According to rVV10, a sheet of Pt4SSe4Te3 (Pm) (2 layers) has a calculated energy band gap of 0.0 eV.
At the r2SCAN meta-GGA level, a (10-10)-oriented NiInF$_{6}$ surface (R-3) (7.3 Å slab) (remark: doubtful: the cells may be in different spin or electronic states, so their differences needn't come from the stated change) shows a calculated energy band gap of 0.5 eV.
According to HSE06 hybrid DFT, Ba2SiO4 (P21/m) has a calculated energy band gap of 6.0 eV.
At the HISS level, ULi$_{2}$Br$_{6}$ (P-31c) (remark: not the ground state; doubtful) shows a calculated energy band gap of 4.1 eV.